Compound  Symmetry  Theory  Polycrystalline transverse sound velocity [km s⁻¹]  ΘD (elastic) [K]
Zn₄Ba₂SiGe₃O₁₄  Pm, #6  MACE-MPA-0 (machine-learned potential)  2.417  325.0
HgCd₅S₅Se  Pm, #6  Stillinger-Weber (force field)  2.585  290.8
GaIn₃Pd₈Sr₄  Fmm2, #42  PET-OMat-S (machine-learned potential)  1.679  193.6
Ca12Sn3SiO4  Im-3m  GGA-PBEsol  3.721  439.3
CoTi₃  Imm2, #44  GGA-PBEsol  2.416  330.5
TiHf₂N  Immm, #71  GGA-PBEsol  2.790  368.1
BaSrPt2In4  P-1  SevenNet-l3i5 (machine-learned potential)  1.215  136.6
Ni₈Co₃Fe  P-31m, #162  r²SCAN  3.243  490.7
La6SbBi2As3  C2  PET-OMAD-S (machine-learned potential)  1.430  151.3
La3Ag3Ga6AlIn2  F222  MACE-MPA-0 (machine-learned potential)  2.289  271.3
HfPdCo₅Ge₄  Amm2, #38  PET-OMat-S (machine-learned potential)  2.635  368.6
V₂TaN₃  R32, #155  PET-MAD-S 1.6 (machine-learned potential)  5.049  785.0
Sr4Pd8InGa3  Fmm2  PET-OMat-S (machine-learned potential)  1.752  204.8
ordered CoSi₀.₅Ge₁.₅  Pn-3m, #224  PET-OMat-S (machine-learned potential)  2.578  352.9
Cd₂Zn₂Pt₄La₃  Imm2, #44  PET-OMAD-S (machine-learned potential)  1.258  153.2
Ir₂Cd₂RbKCl₁₂  C2, #5  PET-OMAD-S (machine-learned potential)  1.365  149.3